DFT results

1. amorphous multicomponent oxide with In, Ga and Zn cations in a mole ratio of 2:1:1, Zn atom (bonded to 6 O at 1.95 to 2.44 Å), melt-quench model no. 2, without defects: LAK on r²SCAN geometries (remark: such values missed their lab check; a learned potential made the glass) C_Q(⁶⁷Zn) -27.8 MHz
2. InGaZnO4 (amorphous, low density, 5.53 g/cm³), melt-quench model no. 7, without defects: HSE06 ΔSCF on r²SCAN geometries (remark: such values missed their lab check; a learned potential made the glass) Δ(ΔBE) vs. crystalline In2O3 (mean O 1s BE minus mean In 3d BE) 0.00 eV, shift of the average ΔBE (O 1s − Ga 2p) from its value in crystalline β-Ga2O3 -0.32 eV, Δ(ΔBE) vs. crystalline ZnO (mean O 1s BE minus mean Zn 2p BE) -0.36 eV
3. α-cristobalite SiO2(101) with single silanols (one OH per surface Si) at 4.9 per nm², reaction O-HfCl3* + H2O2 → O-HfCl2(OOH)* + HCl (co-reactant's ligand exchange; following O-H* + HfCl4 → O-HfCl3* + HCl; the grafted Hf is bonded to one O and one OH of the surface), 1.63 nm² surface cell: RPBE//r²SCAN+rVV10 (remark: r2SCAN+rVV10 missed its lab check on barriers) forward reaction barrier from the adsorbed state 0.66 eV, ΔETS with reactants at infinite separation as reference 0.42 eV, backward barrier from the adsorbed products 0.09 eV, overall reaction barrier, maximum energy rise from any state to a subsequent state, including product desorption 0.66 eV
4. perovskite CaTiO3 with 4 Y for Ca and 4 Al for Ti in 8 formula units, one quasi-random cell, stress-free, space group P1, pseudocubic axes a ≤ b ≤ c: DFT (LDA) (remark: the same calculation in r2SCAN+rVV10 missed its lab check; the perovskite cell's tilts and polarity may come from its cation order; the cell is polar, so this may be a frozen ferroelectric's response) soft-mode frequency (E ∥ a) 201 1/cm, soft-mode wavenumber along b 189 1/cm, ω_soft (E ∥ c) 182 1/cm, fractional soft-mode contribution to ε_ion along a 0.31, proportion of the ionic dielectric response along b arising from the soft phonon 0.11, fraction of the c-axis ionic permittivity due to the soft mode 0.12
5. substrate-free Hf0.5Zr0.5O2 film with a thickness of 6 cation layers, cut parallel to the (100) plane of the polar Pca21 crystal, polar c axis, layer-by-layer Hf/Zr ordering, 4 adsorbed H2O per face per 26 Å² surface unit cell: r²SCAN+rVV10 (remark: not checked against measurements) cation layer 1 effective coordination number (layers numbered from the +P face) 6.8, cation layer 2 effective coordination number (layers numbered from the +P face) 6.8, cation layer 3 effective coordination number (layers numbered from the +P face) 6.8, cation layer 4 effective coordination number (layers numbered from the +P face) 6.8, cation layer 5 effective coordination number (layers numbered from the +P face) 6.8, cation layer 6 effective coordination number (layers numbered from the +P face) 6.8
6. reaction [Zn(H2O)6]²⁺ + C2H4N4 ⇌ [Zn(C2H4N4)(H2O)5]²⁺ + H2O in aqueous solution, ligand, in any protonation state: 3-amino-1,2,4-triazole: ωB97M-V/SMD//B3LYP-D4 with no outer waters (remark: this method missed its lab check; the method's mean absolute error on like measurements is 8.1 log units) log stability constant (log₁₀ K) at 25 °C 1.9, standard Gibbs free energy change for the reaction at 25 °C -10.9 kJ mol⁻¹
7. gas-phase reaction AgEt → AgH + C2H4: PBE0-D3(BJ) (remark: not checked against measurements) one-step enthalpic barrier at 298 K 225.6 kJ mol⁻¹, ΔS‡ (298 K, 1 bar), one step -6 J/(mol K)
8. In/Ta co-substituted HfO2 (monoclinic, P21/c) with cation fractions of 3.12% and 3.12%, respectively, zero pressure, one Hf30InTaO64 SQS: r²SCAN+rVV10 (remark: not checked against measurements) ΔE relative to the polar Pca2_1 phase -41.4 meV per formula unit
9. pair of neutral Zn and Re atoms in vacuum, lowest potential curve found, separated-atom asymptote set to zero: scalar-relativistic LDA (remark: not checked against measurements; lacks spin-orbit coupling, which matters here) interaction potential at an internuclear distance of 1 Å 160.2 eV, interaction potential at an internuclear distance of 1.1 Å 100.0 eV, interaction potential at an internuclear distance of 1.2 Å 63.18 eV, interaction potential at an internuclear distance of 1.3 Å 40.43 eV, interaction potential at an internuclear distance of 1.4 Å 26.03 eV, interaction potential at an internuclear distance of 1.5 Å 16.56 eV
10. Cu (copper) (Fm-3m), pair of substitutional molybdenum (replacing copper) and interstitial boron atoms, separated by 4.11 Å, 1 host atom adjacent to both, 6 Cu around B, 108-site supercell: DFT-r2SCAN excess relaxation volume of the pair over the two separated defects combined 0.1 Å^3, maximum displacement d_max of the host atoms 0.22 Å, Bader charge on Mo 0.54 e, closest Mo-Cu contact 2.54 Å, off-center displacement of Mo 0.03 Å, Bader charge on B -0.25 e
11. atomic O adsorbed on Ru(0001) precovered with 1.3 dmbd per nm², 1.59 nm² cell, dmbd: 2,3-dimethylbutadiene: rev-vdW-DF2 minimum adsorbate–surface O–Ru distance 2.00 Å
12. amorphous SiBCN containing 8 atomic percent hydrogen (modeled as Si28B24N54C8H10), one H2 molecule, lowest-energy solute site in one amorphous cell, centred 3.01 Å from the nearest atom of the solute-free host, minimum solute–host separation r(H–N) = 2.64 Å: r²SCAN on r²SCAN+rVV10 geometries (remark: not checked against measurements; the glass is a bond-switching model; for the intact gas, which may also react with the glass) incorporation energy E_inc (free-gas reference, negative means bound) -0.08 eV
13. gaseous Mo(NtBu)H2, name: (tert-butylimido)dihydridomolybdenum: ωB97M-V without VV10//ωB97X-D3(BJ) (remark: not checked against measurements) orientationally averaged static electronic polarizability 16.4 Å^3
14. gaseous Ni(C2H4)(CO)⁺, doublet, cation of: carbonyl(ethylene)nickel: ωB97X-D3(BJ) min. Ni-C distance (centre to ligand) 1.928 Å, longest Ni–C distance from the central atom to a ligand 2.170 Å, C-Ni-C2H4 angle 180 degrees
15. interfacial Mn in the Mo(110)/Ta-TaN(0001) coincidence interface (Ta-terminated TaN, WC structure type), Γ = 1/1.05 atoms/nm², 15:14 interface supercell, twisted by 0.4°, TaN lattice strained 1.4% and -0.7%: RPBE (remark: the same calculation in r2SCAN missed its lab check; an idealized interface, with no sites tried inside the TaN) effect of solute on work of separation, per solute atom, Rice-Wang (positive = cohesion-enhancing, negative = embrittling), TaN-side fracture surface carrying the solute -0.10 eV
16. gaseous Hf(NH2)2(NMe2)⁻, singlet, anion of: diamido(dimethylamido)hafnium: ωB97X-D3(BJ) net atomic charge of hafnium in the Hirshfeld scheme 0.07 e, Hirshfeld q(NH2) per ligand -0.34 e, Hirshfeld partial charge of the N(CH3)2 ligand -0.38 e
17. NiAl (Pm-3m), W on Ni's site: r²SCAN + defect scattering theory (remark: not checked against measurements) dρ_0/dc (c → 0) 14.5 μΩ cm per at.%
18. Si (silicon) (Fd-3m), ordered alloy with Mg substituting for 1 of 16 Si atoms, charge-neutral Si15Mg cell with F-43m symmetry, sheared on the (111) plane in the [11-2] direction, remaining stresses relaxed to zero: HSE06 on r²SCAN geometries (remark: not checked against measurements; the functionals may not fail in the same way; earlier instabilities weren't tested) estimated ideal shear strength (ISS) at the peak strain from r2SCAN 6.07 GPa
19. L1_2-ordered Al3Lu(111) with a single H adatom per supercell, lateral cell area of 120 Å²: PBEsol + Boltzmann transport (remark: the same calculation in r2SCAN missed its lab check on pure metals) surface diffuseness 1 − p (0 = fully specular) 0.596, surface-scattering contribution to the resistivity–thickness product per surface, thick-film limit 12.63 μΩ cm nm, diffuse-scattering cross-section of a single defect -3.2 Å², ρt (defective) − ρt (clean), scaled to an areal defect density of 1 nm⁻² -0.68 μΩ cm nm
20. a free-standing (110) film of 16 cation layers cut from polar orthorhombic (Pca21) ZrO2, polar axis c, bare: r²SCAN+rVV10 (remark: not checked against measurements) polar displacement at the film center normalized to the bulk value (along the bulk polar direction) 100 %, in-plane polar displacement of cations relative to anions at the film centre (magnitude) 0.290 Å, magnitude of the out-of-plane cation off-centering relative to the anions at the slab center 0.000 Å
21. amorphous multicomponent oxide with In, Ga and Zn cations in a mole ratio of 1:1:2, In atom (neighbours O at 2.04, 2.06, 2.09, 2.21 and 2.42 Å; nearest metal Zn at 3.10 Å; 2.66 Å from the defect) at interstitial H (charge 0; as H on metal; nearest metals Zn at 1.7 Å, Zn at 2.3 Å, In at 2.7 Å, Ga at 2.7 Å and Zn at 3.0 Å): DFT-r2SCAN (remark: a learned potential made the glass; this method's Ga and In couplings were 30 to 70% too small in two measured radicals; the isotropic part lacks core polarization; this form is never the stable one in HSE06) isotropic hyperfine parameter a for In-115 -84.9 MHz, principal ¹¹⁵In hyperfine coupling constant of least magnitude -83.2 MHz, ¹¹⁵In HFCC (intermediate-magnitude principal component) -85.2 MHz, largest-magnitude principal value of the ¹¹⁵In hyperfine tensor -86.2 MHz
22. GaN (wurtzite), Li content 8.33% and P content 8.33% of cation sites, zero pressure, one Ga40Li4P4N48 SQS: DFT (LDA) (remark: not checked against measurements) static k value perpendicular to the c-axis at fixed strain 11.12, κ33 (static, fixed strain) 12.96
23. amorphous Ga2O3, H atom (neighbours Ga at 1.59 Å (which has 3 O), Ga at 2.02 Å (4 O); nearest O at 2.73 and 2.74 Å) at an O vacancy holding two H (charge +1; as one H on metal and a hydroxyl; the missing O was bonded to 3 Ga; nearest metals Ga at 1.9 Å, Ga at 1.9 Å, Ga at 2.5 Å, Ga at 3.3 Å and Ga at 3.5 Å): HSE06 on r²SCAN geometries (remark: a learned potential made the glass; this form is never the stable one in HSE06) s-like net spin within the atom's PAW radius 0.000 electrons
24. formation of the OH⁻ fragment ion from gas-phase AlH2(OH)⁻ by neutral loss of AlH2: ωB97M-V//ωB97X-D3(BJ) (remark: not checked against measurements; the ion is at best metastable) dissociation energy D_0 3.83 eV
25. TiSi2 (titanium disilicide) (Fddd), Ag_Si defect, lattice parameters ordered a < b < c: RPBE (remark: not checked against measurements) ΔEf relative to the most stable Ag site (Ti-rich limit set by E_f = 0 for a native defect) 0.00 eV, ΔEf relative to the most stable Ag site (Si-rich limit set by E_f = 0 for a native defect) 3.14 eV, formation energy relative to the most stable Ag site, at the midpoint of the chemical potential range 0.62 eV
26. Al(N(CH3)2)Cl2 adsorbed on Al-terminated θ-CuAl2(001): rev-vdW-DF2 (remark: this method missed its lab check on binding energies) ΔG of adsorption at 200 °C and a pressure of 10 Pa, harmonic adsorbate model -0.86 eV, ΔG of adsorption at 300 °C and a pressure of 10 Pa, harmonic adsorbate model -0.57 eV, ΔG of adsorption at 400 °C and a pressure of 10 Pa, harmonic adsorbate model -0.29 eV
27. In2O3 in the amorphous phase, 10 non-hydroxyl O atoms (those within 4 Å of the defect) at interstitial H (charge -1; as a hydroxyl; nearest metals In at 2.4 Å, In at 2.5 Å, In at 2.6 Å, In at 2.8 Å and In at 3.1 Å): DFT-r2SCAN (remark: not checked against measurements; a learned potential made the glass; the structure isn't a minimum in HSE06; metals trap two of the electrons, and in HSE06 such forms are almost never as stable as charge +1; includes a lasting rearrangement of the glass; without the cell's charged background, about 0.2 eV higher per unit of positive charge) average O 1s XPS binding-energy shift (initial-state approximation, referenced to the same atoms without the defect) 0.05 eV
28. N on O's site in amorphous In-Ga oxide (In:Ga = 1:5), at an O site originally bonded to Ga at 1.83 Å, Ga at 1.95 Å, Ga at 1.95 Å: DD-PBE0 (remark: a learned potential made the glass; not checked against measurements, and a related check on crystals missed; a single hole may be bound too weakly; one site in one model) effective two-electron correlation energy (U_eff) 0.68 eV
29. wurtzite GaN with 4.17% Nd on the cation sublattice, zero pressure, one Ga46Nd2N48 SQS: r²SCAN+rVV10 (remark: not checked against measurements) static k value perpendicular to the c-axis at fixed strain 10.07, κ33 (static, fixed strain) 11.16
30. gas-phase reaction MoO2Br2 + Si(NH2)4 → MoO(NHSi(NH2)3)(OH)Br2, second reactant: a molecular model of an amino group; surface modeled: silicon nitride: PW6B95-D3(BJ)//ωB97X-D3(BJ) (ωB97X-V for some structures) (remark: not checked against measurements; another of the model's groups binds in the highest saddle, which may lie too low) ΔH‡(298 K) relative to separated reactants on the singlet surface 50.0 kJ mol⁻¹
31. monoclinic hafnium oxide, Mo_Hf defect, total magnetic moment 0 μB for q = +2 and 1 μB for q = +1: DFT-r2SCAN (remark: such values missed their lab check) ΔE_rel at q = +2, initial geometry q = +1 0.80 eV, Huang–Rhys factor S for relaxation in charge state +2 from the geometry of charge state +1 16, effective vibrational quantum ħΩ at charge +2 along the generalized coordinate Q between charge states +2 and +1 41 meV, ΔE_rel at q = +1, initial geometry q = +2 0.87 eV, Huang–Rhys factor S for relaxation in charge state +1 from the geometry of charge state +2 17, effective vibrational quantum ħΩ at charge +1 along the generalized coordinate Q between charge states +2 and +1 42 meV
32. the gas-phase reaction Hf(CH3O)(MeCp)2(CH3) + SiH3NHSiH3 → Hf(N(SiH3)2)(CH3O)(MeCp)(CH3) + MeCpH, second reactant: a molecular model of an imide bridge; surface modeled: silicon nitride; MeCpH: 1-methylcyclopentadiene: transition-state theory with Eckart tunneling on PW6B95-D3(BJ)//ωB97X-D3(BJ) (remark: not checked against measurements) log₁₀ of the rate coefficient in cm³ molecule⁻¹ s⁻¹ at 100 °C in the high-pressure limit -32.6, log₁₀ of the rate coefficient in cm³ molecule⁻¹ s⁻¹ at 200 °C in the high-pressure limit -29.3, log₁₀ of the rate coefficient in cm³ molecule⁻¹ s⁻¹ at 300 °C in the high-pressure limit -27.0, log₁₀ of the rate coefficient in cm³ molecule⁻¹ s⁻¹ at 400 °C in the high-pressure limit -25.4